First-principles data

Q: What does DFT (PBE) give for tetragonal NaLaZr2O6 (P4/mmm)?
A: The G_VRH is 75.30 GPa, the isotropic Young's modulus in the Voigt–Reuss–Hill (VRH) scheme is 194.8 GPa, the C11 is 291.5 GPa, the C12 is 62.70 GPa and the C13 is 98.95 GPa.

Q: What does PET-OMat-S (machine-learned potential) give for rhombohedral LaSb2FeO6 (R3) (remark: doubtful: it relaxed to a cell whose proportions differ from the given one's by over 8%)?
A: The G_VRH is 18.50 GPa, the isotropic Young's modulus in the Voigt–Reuss–Hill (VRH) scheme is 50.43 GPa, the C11 is 115.5 GPa, the C12 is 70.65 GPa, the C13 is 38.00 GPa and the C33 is 66.73 GPa.

Q: What does PET-OMAD-S (machine-learned potential) give for orthorhombic Pb3Sn3STe5 (Pmmm)?
A: The G_VRH is 21.53 GPa, the isotropic Young's modulus in the Voigt–Reuss–Hill (VRH) scheme is 55.38 GPa, the νH is 0.286, the longitudinal sound velocity vl (polycrystalline) is 3.131 km s⁻¹, the isotropic aggregate VS is 1.714 km s⁻¹ and the elastic Debye temperature θD is 180.9 K.

Task: estimate the PET-OMat-S (machine-learned potential) result for HfTi3NbN5 (I4mm).
Answer: G_VRH 139.3 GPa, isotropic Young's modulus in the Voigt–Reuss–Hill (VRH) scheme 356.7 GPa, C11 458.3 GPa, C12 208.8 GPa, C13 156.4 GPa and C33 475.7 GPa

Q: What does PET-OMAD-S (machine-learned potential) give for cubic K2TaVO6 (Fm-3m)?
A: The G_VRH is 120.2 GPa, the isotropic Young's modulus in the Voigt–Reuss–Hill (VRH) scheme is 296.7 GPa, the C11 is 375.5 GPa, the C12 is 91.82 GPa, the C44 is 107.5 GPa and the νH is 0.235.

Q: What does MACE-MPA-0 (machine-learned potential) give for orthorhombic Al4Sb3Bi (Pmm2)?
A: The G_VRH is 22.61 GPa and the isotropic Young's modulus in the Voigt–Reuss–Hill (VRH) scheme is 59.25 GPa.

Q: What does r²SCAN+rVV10 give for cubic ZrNi3 (Pm-3m) (at the lattice parameters of TiNi3)?
A: The G_VRH is 110.9 GPa, the isotropic Young's modulus in the Voigt–Reuss–Hill (VRH) scheme is 297.1 GPa, the C11 is 424.9 GPa, the C12 is 251.0 GPa, the C44 is 130.5 GPa and the highest spin moment of any atom is 0.000 μ_B.

Task: estimate the PET-MAD-S 1.6 (machine-learned potential) result for orthorhombic Ga3PAsSb (Imm2).
Answer: G_VRH 39.84 GPa, isotropic Young's modulus in the Voigt–Reuss–Hill (VRH) scheme 98.43 GPa, νH 0.235, Vickers hardness HV from an empirical formula 6.015 GPa, longitudinal sound velocity vl (polycrystalline) 4.761 km s⁻¹ and isotropic aggregate VS 2.801 km s⁻¹

Q: What does DFT (LDA) give for trigonal MgGeN2 (P3m1)?
A: The G_VRH is 78.47 GPa, the isotropic Young's modulus in the Voigt–Reuss–Hill (VRH) scheme is 199.2 GPa, the C11 is 266.8 GPa, the C12 is 100.2 GPa and the C13 is 65.29 GPa.

Task: estimate the DFT (PBE) result for elpasolite-type Cs2AgInF6.
Answer: G_VRH 13.51 GPa, isotropic Young's modulus in the Voigt–Reuss–Hill (VRH) scheme 36.41 GPa, C11 58.96 GPa, C12 30.00 GPa and C44 12.91 GPa

Q: What does SevenNet-0 (machine-learned potential) give for trigonal CuNiAl3 (P3m1)?
A: The G_VRH is 34.41 GPa, the isotropic Young's modulus in the Voigt–Reuss–Hill (VRH) scheme is 94.66 GPa, the C11 is 171.4 GPa, the C12 is 108.3 GPa, the C13 is 91.96 GPa and the C33 is 215.6 GPa.

Q: What does SevenNet-0+D3(BJ) (machine-learned potential) give for AsSbSTe2 (R3m)?
A: The G_VRH is 6.24 GPa, the isotropic Young's modulus in the Voigt–Reuss–Hill (VRH) scheme is 17.78 GPa, the C11 is 57.80 GPa, the C12 is 43.91 GPa, the C13 is 29.68 GPa and the C33 is 42.84 GPa.

Q: What does MACE-MPA-0 (machine-learned potential) give for CuAl2O4 spinel?
A: The G_VRH is 69.50 GPa, the isotropic Young's modulus in the Voigt–Reuss–Hill (VRH) scheme is 185.0 GPa, the C11 is 241.0 GPa, the C12 is 152.9 GPa, the C44 is 94.37 GPa and the νH is 0.331.

Q: What does PET-OMAD-S (machine-learned potential) give for RuNbCN (P-6m2)?
A: The G_VRH is 51.88 GPa, the isotropic Young's modulus in the Voigt–Reuss–Hill (VRH) scheme is 146.0 GPa, the C11 is 363.3 GPa, the C12 is 278.9 GPa, the C13 is 168.4 GPa and the C33 is 401.6 GPa.

When unstrained SnSe (Pnma) is measured, the shear modulus is 9.7 GPa (ultrasonic pulse echo) and the Young's modulus is 26.4 GPa (ultrasonic pulse echo). When unstrained SnSe (α, Pnma) is measured, the Poisson's ratio is 0.22.
Q: What does DFT (PBE) give for cubic SnSe (Fm-3m) (at the lattice parameters of GeSe)?
A: The G_VRH is 28.52 GPa, the isotropic Young's modulus in the Voigt–Reuss–Hill (VRH) scheme is 78.53 GPa, the C11 is 262.8 GPa, the C12 is 27.73 GPa, the C44 is 4.51 GPa and the νH is 0.377.

Task: estimate the SevenNet-l3i5 (machine-learned potential) result for monoclinic InGaAl4N6 (Cm).
Answer: G_VRH 93.99 GPa, isotropic Young's modulus in the Voigt–Reuss–Hill (VRH) scheme 239.6 GPa, νH 0.275, Vickers hardness HV from an empirical formula 14.19 GPa, longitudinal sound velocity vl (polycrystalline) 8.214 km s⁻¹ and isotropic aggregate VS 4.578 km s⁻¹

Task: estimate the PET-OMat-S (machine-learned potential) result for AuCd3 (Pm-3m).
Answer: G_VRH 6.48 GPa, isotropic Young's modulus in the Voigt–Reuss–Hill (VRH) scheme 18.77 GPa, C11 76.50 GPa, C12 52.50 GPa and C44 4.18 GPa

Q: What does MACE-MPA-0+D3(BJ) (machine-learned potential) give for BaAl2ZrO6 (P4/mmm)?
A: The G_VRH is 117.0 GPa, the isotropic Young's modulus in the Voigt–Reuss–Hill (VRH) scheme is 289.3 GPa, the C11 is 303.0 GPa, the C12 is 154.7 GPa, the C13 is 102.5 GPa and the C33 is 323.4 GPa.

Q: What does PET-OMat-S (machine-learned potential) give for monoclinic NaLiNbO2 (Cm)?
A: The G_VRH is 34.67 GPa, the isotropic Young's modulus in the Voigt–Reuss–Hill (VRH) scheme is 89.66 GPa, the Γ-point frequency of the computational cell's topmost phonon branch is 544.2 cm^-1, the νH is 0.293, the longitudinal sound velocity vl (polycrystalline) is 5.470 km s⁻¹ and the isotropic aggregate VS is 2.959 km s⁻¹.

Q: What does SevenNet-0 (machine-learned potential) give for tetragonal NaIrSi3 (I4mm) (remark: doubtful: it relaxed to a cell whose proportions differ from the given one's by over 8%)?
A: The G_VRH is 20.56 GPa, the isotropic Young's modulus in the Voigt–Reuss–Hill (VRH) scheme is 57.68 GPa, the C11 is 127.8 GPa, the C12 is 60.32 GPa, the C13 is 100.2 GPa and the C33 is 157.9 GPa.

Q: What does DFT (LDA) give for cubic Y3InN4 (Pm-3m) (at the lattice parameters of Sc3InN4)?
A: The G_VRH is 176.7 GPa, the isotropic Young's modulus in the Voigt–Reuss–Hill (VRH) scheme is 458.8 GPa, the C11 is 786.3 GPa, the C12 is 174.6 GPa and the C44 is 120.3 GPa.

Q: What does MACE-MPA-0 (machine-learned potential) give for tetragonal Ti4Ru5Ni (P4/mmm)?
A: The G_VRH is 92.08 GPa, the isotropic Young's modulus in the Voigt–Reuss–Hill (VRH) scheme is 242.3 GPa, the C11 is 358.6 GPa, the C12 is 158.4 GPa, the C13 is 150.2 GPa and the C33 is 336.7 GPa.

Q: What does PET-OMAD-S (machine-learned potential) give for monoclinic Pb6SSe2Te3 (C2)?
A: The G_VRH is 20.19 GPa and the isotropic Young's modulus in the Voigt–Reuss–Hill (VRH) scheme is 52.63 GPa.

Q: What does PET-OMat-S (machine-learned potential) give for cubic Mn3Ni (Pm-3m)?
A: The G_VRH is 90.61 GPa, the isotropic Young's modulus in the Voigt–Reuss–Hill (VRH) scheme is 228.6 GPa, the C11 is 220.6 GPa, the C12 is 129.3 GPa, the C44 is 142.9 GPa and the νH is 0.262.

Q: What does PET-OMAD-S (machine-learned potential) give for orthorhombic ordered CsAuBr1.5Cl1.5 (Fmm2)?
A: The G_VRH is 6.53 GPa, the isotropic Young's modulus in the Voigt–Reuss–Hill (VRH) scheme is 17.07 GPa, the νH is 0.306, the longitudinal sound velocity vl (polycrystalline) is 2.082 km s⁻¹, the isotropic aggregate VS is 1.100 km s⁻¹ and the elastic Debye temperature θD is 116.6 K.

Q: What does MACE-MPA-0 (machine-learned potential) give for trigonal RuCo2Ni (P3m1)?
A: The G_VRH is 103.6 GPa, the isotropic Young's modulus in the Voigt–Reuss–Hill (VRH) scheme is 266.8 GPa, the C11 is 374.4 GPa, the C12 is 166.7 GPa, the C13 is 102.5 GPa and the C33 is 392.2 GPa.

Q: What does PBE+D3(BJ) give for trigonal ZrSSe (P3m1)?
A: The G_VRH is 26.71 GPa, the isotropic Young's modulus in the Voigt–Reuss–Hill (VRH) scheme is 64.82 GPa, the C11 is 123.4 GPa, the C12 is 25.18 GPa and the C13 is 9.28 GPa.

Task: estimate the GFN1-xTB (tight binding) result for tetragonal ordered PbS0.2Te0.8 (I4/mmm).
Answer: G_VRH 43.01 GPa, isotropic Young's modulus in the Voigt–Reuss–Hill (VRH) scheme 111.8 GPa, C11 139.3 GPa, C12 118.3 GPa, C13 4.40 GPa and C33 306.6 GPa

Task: estimate the PET-MAD-S 1.6 (machine-learned potential) result for ZnN4H8Br2 (C2/m).
Answer: G_VRH 13.29 GPa, isotropic Young's modulus in the Voigt–Reuss–Hill (VRH) scheme 33.62 GPa, νH 0.265, longitudinal sound velocity vl (polycrystalline) 3.686 km s⁻¹, isotropic aggregate VS 2.084 km s⁻¹ and elastic Debye temperature θD 315.4 K

Task: estimate the PET-MAD-S 1.6 (machine-learned potential) result for rhombohedral ordered In2S1.5Se1.5 (R32).
Answer: G_VRH 21.64 GPa, isotropic Young's modulus in the Voigt–Reuss–Hill (VRH) scheme 59.03 GPa, C11 112.6 GPa, C12 66.04 GPa, C13 48.30 GPa and C33 103.8 GPa

Q: What does PET-OMAD-S (machine-learned potential) give for trigonal Hf3Si3N8 (P31c)?
A: The G_VRH is 38.20 GPa, the isotropic Young's modulus in the Voigt–Reuss–Hill (VRH) scheme is 106.2 GPa, the C11 is 211.1 GPa, the C12 is 153.4 GPa, the C13 is 111.6 GPa and the C33 is 279.5 GPa.

Task: estimate the DFT (PBEsol) result for tetragonal NaLaTi2O6 (P4/mmm).
Answer: G_VRH 99.21 GPa, isotropic Young's modulus in the Voigt–Reuss–Hill (VRH) scheme 253.9 GPa, C11 348.3 GPa, C12 91.72 GPa and C13 127.2 GPa